crystal	space group	case	theory	remark	result
β-Ga2O3	C2/m	Ca on Ga's site next to a vacancy of O, on the Ga site with 4 O neighbours at a mean 1.84 Å and the O site with 3 Ga neighbours at a mean 1.91 Å, net spin 2 μB at charge +3 and 1 μB at charge +2	DD-r2SCAN	-	transition level above valence band (+3/+2) 1.10 eV; transition level below conduction band (+3/+2) 4.44 eV
initially bare Cu(111), then modified (added O: 1.5 per nm²)	-	recoil ejection of Cu from the surface, kick along the outward normal to the Cu atom, which has 9 Cu-Cu and 1 Cu-O bonds to the surface and lies 1.09 Å below the highest atom, 0.66 nm² cell at 0 K	r²SCAN	this method missed its lab check on differences between elements' cohesive energies	frozen-atom removal energy (to take neutral Cu far away with every atom frozen) 5.18 eV
hexagonal BN	-	B vacancy (VB), net spin 1 μB at charge 0 and 2 μB at charge -1	r²SCAN	may be a broken-symmetry spin state	mass-weighted displacement ΔQ between the charge states (0/-1) 0.67 amu^½ Å; largest displacement of an atom between the charge states (0/-1) 0.08 Å
gaseous W(NtBu)2(NMe2)2	-	name: bis(tert-butylimido)bis(dimethylamido)tungsten (BTBMW)	G0W0@ωB97X-D3(BJ)//ωB97X-D3(BJ)	not checked against measurements	binding energy of occupied level 1 (counted from the highest, with levels of like energy grouped) 7.4 eV; binding energy of occupied level 2 (counted from the highest, with levels of like energy grouped) 8.4 eV; binding energy of occupied level 3 (counted from the highest, with levels of like energy grouped) 8.7 eV; binding energy of occupied level 4 (counted from the highest, with levels of like energy grouped) 9.5 eV; binding energy of occupied level 5 (counted from the highest, with levels of like energy grouped) 9.9 eV; binding energy of occupied level 6 (counted from the highest, with levels of like energy grouped) 11.8 eV
ordered Hf0.5Zr0.5O2	Pc	N–W complex (NO–WHf), polar orthorhombic phase, Hf and Zr in alternate (001) planes, charge 0, spin 1/2, on the O site with 2 Hf and 1 Zr at a mean 2.11 Å, about C1 symmetry, nucleus: Hf with 7 O at 2.02 to 2.31 Å, 3.77 Å from the atom with the most spin	DD-PBE0 on HSE06 geometries	hardly checked against measurements for such a metal; the isotropic part lacks core polarization	isotropic ¹⁷⁷Hf hyperfine coupling a 3.29 MHz; axial ¹⁷⁷Hf hyperfine coupling b (A∥ = a + 2b) 0.71 MHz
an extra O atom in amorphous Zr41Si11N48	-	mean over cells, without zero-point energy	RPBE on rescaled r2SCAN geometries	not checked against measurements; a most stable site has a host atom moved to another place, and a lower one may have been missed; the glass itself settled at a site, which makes this unsure; a site's energy may be too low, if the glass itself settled; a learned potential made the glass	solution energy at the most stable site (per atom, from triplet O2 gas) -4.48 eV
V_Si near the interface of HfO2/SiO2 on Si(110)	-	0.6 Å into the Si from interface 4, the lower (110) face of Si against SiO2, at a site bonded to 1 O + 3 Si	HSE06	one site in one model; one charge is only metastable; the defect moves or rebonds away from this site; includes a wider rearrangement of the stack; not converged with the cell's size; this method missed its lab check; includes rebonding	mass-weighted displacement ΔQ between the charge states (0/-2) 24.5 amu^½ Å
Si-I	-	Ga–Mn complex (Ga_Si–Mn_i), charge +1, spin 5/2, about C3v symmetry, nucleus: Si with 4 Si at 2.35 to 2.36 Å, 4.62 Å from the atom with the most spin, mean of 3 alike	HSE06	the isotropic part lacks core polarization	principal ²⁹Si hyperfine value (smallest in size) -1.23 MHz; principal ²⁹Si hyperfine value (middle in size) -1.30 MHz; principal ²⁹Si hyperfine value (largest in size) -2.05 MHz
amorphous CaMgSi2O6	-	one H2O molecule, at one cell's bottleneck, centred 1.93 Å from the nearest atom of the undisturbed glass, closest contact H to O 1.53 Å	transition-state theory on r2SCAN+rVV10	not checked against measurements; a learned potential made the glass; bonds of the glass change; for the intact gas, which may also react with the glass; a lower path may be missing; uncertain by an order of magnitude or more; a real film may be far more permeable	log10 of the permeability in mol/(m s Pa) (that cell's, dilute gas, 200 °C) -19.0; log10 of the permeability in mol/(m s Pa) (that cell's, dilute gas, 400 °C) -18.1; log10 of the permeability in mol/(m s Pa) (that cell's, dilute gas, 900 °C) -17.1
hexafluorobutadiene adsorbed on bare wurtzite ZnO(10-10)	-	coverage 0.75 per nm², intact	RPBE-D3//r2SCAN+rVV10	not checked against measurements; a bond of the surface opens	adsorption energy (negative if bound) -1.63 eV
amorphous-phase SiO2, θ(F) = 4.1 nm⁻²	-	ligand transfer F* + AlH(CH3)2 → H* + AlF(CH3)2, which hands H to a top Si atom (originally bonded to 3 O and 1 F), 1.45 nm² cell	transition-state theory on r2SCAN+rVV10	this method missed its lab check on barriers; a higher saddle may lie on the way; one patch of a glass that a learned potential made; the surface is metastable, as it has a lower form	log10 of the rate of crossing the barrier in s⁻¹ (from the gas at 1 Torr, per free site, 150 °C) 2.7; log10 of the rate of crossing the barrier in s⁻¹ (from the gas at 1 Torr, per free site, 250 °C) 2.3; log10 of the rate of crossing the barrier in s⁻¹ (from the gas at 1 Torr, per free site, 350 °C) 2.0; log10 of the rate constant of crossing the barrier in s⁻¹ (from the adsorbed state, 150 °C) 6.5; log10 of the rate constant of crossing the barrier in s⁻¹ (from the adsorbed state, 250 °C) 7.4; log10 of the rate constant of crossing the barrier in s⁻¹ (from the adsorbed state, 350 °C) 8.1
ordered Mg0.75Cd0.25Te	P-43m	Ge incorporated on the Cd sublattice (GeCd), an ordered alloy	G0W0 from r2SCAN + r2SCAN+rVV10 relaxation energies	spin-orbit coupling matters here, and is left out; the host's gap may be too narrow; not converged with the cell's size; not checked against measurements	transition level above valence band (+2/+1) 0.94 eV; transition level above valence band (+1/0) 1.31 eV